Computed values

Within HISS, an O vacancy with added 2 H near the interface of amorphous HfO2 on amorphous SiO2 (2.0 Å into the amorphous HfO2 from interface 1) (remark: one site in one model; the defect moves or rebonds away from this site; a lower structure may be missing; not checked against measurements) is found to have a total binding energy with respect to 2 isolated H atoms (positive = stable), with the charge state held at +2 of 4.70 eV and an energy required to remove 2 H as free atoms, with E_F at the mid-gap of amorphous HfO2 of 4.70 eV. Within HISS, an O vacancy with added 2 H near the interface of orthorhombic Hf0.5Zr0.5O2(100) on amorphous SiO2 (5.7 Å into the amorphous SiO2 from interface 1) (remark: one site in one model; includes a wider rearrangement of the stack; the passivant doesn't stay bonded at the defect; not checked against measurements) is found to have a binding energy (positive if bound) relative to 2 free H atoms (Fermi level at the VBM of orthorhombic Hf0.5Zr0.5O2) of 9.01 eV. Within HISS, V_O–2H complex near the interface of a-Al2O3 on a-InGa3Zn2O8 (a-Al2O3 side of interface 1, d = 0.7 Å) (remark: one site in one model; includes a wider rearrangement of the stack; an unsure charge correction; a lower structure may be missing; the passivant doesn't stay bonded at the defect; a nearby site is lower; a lower state of another sort isn't counted; not checked against measurements) is found to have a −ΔE for the capture of 2 free H atoms, E_F at the CBM of a-InGa3Zn2O8 of 4.36 eV. Within DFT-r2SCAN, an N vacancy with added 2 H near the interface of Al2O3 on Al0.25Ga0.75N(0001) (1.5 Å into the Al0.25Ga0.75N from interface 1, the Ga face, (0001), of Al0.25Ga0.75N against Al2O3) (remark: one site in one model; the defect moves or rebonds away from this site; includes a wider rearrangement of the stack; a lower state of another sort isn't counted; an unsure charge correction; its depth differs with its charge; not checked against measurements) is found to have a total binding energy with respect to 2 isolated H atoms (positive = stable), with the charge state held at +3 of 3.97 eV.